## tetragonal Ba₃Li₂Zn (P4/mmm)
DFT (PBEsol) results
atomic volume: 37 Å^3/atom

## Cu2SiS2Te (Imm2), at 12 GPa
DFT (PBEsol) results
atomic volume: 17 Å^3/atom

## trigonal KAgSiF₆ (P312)
r2SCAN meta-GGA results
formation enthalpy: -2.9 eV per atom

## tetragonal InAl₂P₂As (I4̄m2), on the lattice of GaAl2P2As
B1WC results
theoretical band gap Eg: 2.1 eV

## trigonal WSi₅C₆ (P3m1)
HSE03 results
theoretical band gap Eg: 0.0 eV

## orthorhombic ScTa₅ (Cmmm), on the lattice of ScMo5
HSE06 hybrid DFT results
theoretical band gap Eg: 0.0 eV

## CsInW2O8 (P-3m1), -3% biaxial strain in the (10-10) plane, other dimensions held
HSE06 hybrid DFT results
theoretical band gap Eg: 6.3 eV

## Zr4BN3 (Pm-3m)
DFT (PBEsol) results
electronic DOS in a window of about ±0.2 eV centered on the Fermi energy: 0.314 states/eV per atom

## AgBSe2 (I-42d)
MS-PBEl results
effective mass of electrons: 0.16 mₑ

## Mn3ZnC (Pm-3m)
DFT (PBEsol) results
lowest q = 0 optical phonon frequency ν_opt (minus sign if imaginary): 176.7 1/cm

## HfVO4 (I41md)
DFT (PBEsol) results
atomic volume: 11 Å^3/atom

## tetragonal ordered Sr₀.₈Ba₀.₂S (I4/mmm)
DFT (PBEsol) results
θD^el: 313.3 K

## HgAsP (P3m1)
r2SCAN+rVV10+SOC results
theoretical band gap Eg: 0.4 eV

## tetragonal Hf₂TiRh (P4/mmm)
rSCAN results
atomic volume: 18 Å^3/atom

## monoclinic Li₃BrICl (Cc), -0.75% biaxial strain in the (100) plane
r2SCANh results
theoretical Eg (direct): 5.654 eV

## InGaZnO4 (R3m), +1% biaxial strain in the (0001) plane
PET-OMat-S (machine-learned potential) results
atomic volume: 12 Å^3/atom

## orthorhombic ordered Cs₀.₂₅Rb₀.₂₅Li₀.₅Cl (Amm2)
HSE06 hybrid DFT results
crystallographic density Dx: 2.708 g cm⁻³
average distance from each atom to its closest neighbor: 2.639 Å
a-axis lattice constant: 7.355 Å
unit cell dimension b: 4.197 Å
unit-cell parameter c: 14.86 Å
average distance from Cl to its 2 nearest neighbors: 2.395 Å

## alpha-Bi₂O₃ (P2₁/c), +1.6% biaxial strain in the (001) plane, other dimensions held
B3LYP results
theoretical Eg (direct): 4.094 eV
experiment: unstrained Bi2O3 (β, tetragonal, P-421c): band gap = 2.58 eV

## RhNiCuGa (F-43m)
AM05 results
electronic DOS in a window of about ±0.2 eV centered on the Fermi energy: 0.348 states/eV per atom
Fermi velocity averaged over the Fermi surface: 5.038 10⁵ m/s

## cubic HfV₂, on the lattice of TaV2
HSE06 hybrid DFT results
theoretical band gap Eg: 0.0 eV
experiment: unstrained HfV2 (C15 Laves (MgCu2 type), Fd-3m): band gap = 0 eV (a metal, no gap)

## MgMn2O8 (P-3m1)
optB86b-vdW+U results
remark: without LO-TO splitting
highest-frequency Γ mode without LO–TO splitting: 1005 1/cm

## Y2ZnAl (Fm-3m)
OFR2 results
atomic volume: 23 Å^3/atom

## tetragonal CaCuTeF (P4/nmm), +1.5% biaxial strain in the (001) plane, other dimensions held
r2SCAN meta-GGA results
remark: without LO-TO splitting
highest-frequency Γ mode without LO–TO splitting: 272 1/cm

## hexagonal BaSi₂ (P6/mmm)
PBEsol+SOC results
electronic DOS in a window of about ±0.2 eV centered on the Fermi energy: 0.582 states/eV per atom

## LuScN2 (Cmmm)
HSEsol+SOC results
theoretical Eg (direct): 0.756 eV

## orthorhombic Sc₃Pt₂Al (Immm), -3% biaxial strain in the (001) plane, other dimensions held
HSE06 hybrid DFT results
remark: without LO-TO splitting
highest-frequency Γ mode without LO–TO splitting: 401 1/cm

## LaRuCuB2 (I-4m2)
DFT (PBEsol) results
electronic DOS in a window of about ±0.2 eV centered on the Fermi energy: 0.476 states/eV per atom
Hill-averaged shear modulus GH: 76.06 GPa
isotropic Young's modulus in the Voigt–Reuss–Hill (VRH) scheme: 191.6 GPa
elastic constant C11: 255.1 GPa
elastic constant C12: 112.7 GPa
elastic constant C13: 84.33 GPa

## cubic Ba₂Au (Fm3̄m)
SevenNet-0 (machine-learned potential) results
remark: without LO-TO splitting
highest-frequency Γ mode without LO–TO splitting: 67 1/cm

## trigonal ZnGeTe₂ (P3m1)
DFT-LDA results
effective mass of electrons: 0.19 mₑ

## Sr2PbS3 (P-3m1)
SCAN+rVV10 results
formation enthalpy: -1.9 eV per atom

## In2S2Te (Immm)
r2SCAN meta-GGA results
atomic volume: 27 Å^3/atom

## Cd3Zn4Te7 (R3m)
r2SCAN meta-GGA results
a-axis lattice constant: 4.448 Å
unit-cell parameter c: 76.88 Å
crystallographic density Dx: 5.643 g cm⁻³
average distance from each atom to its closest neighbor: 2.696 Å